## La4RuN5 (space group Immm)
r²SCAN+rVV10 results
volume: 17 Å³/atom

## SiSF8 (space group R3)
r²SCAN+rVV10 results
volume: 14 Å³/atom

## TaV2P (space group Cmcm)
r²SCAN results
volume: 14 Å³/atom

## AgBe2InTe4 (space group I-42m)
HSE results
volume: 28 Å³/atom

## ordered Ni2BeGe0.5Si0.5 (space group P4/mmm)
r²SCAN results
volume: 10 Å³/atom

## BePt4S5 (space group P42/m)
r²SCAN results
volume: 18 Å³/atom

## Cu4Au5Al (space group P4/m)
r²SCAN results
volume: 15 Å³/atom

## CoSc3O6 (space group R-3)
r²SCAN results
volume: 11 Å³/atom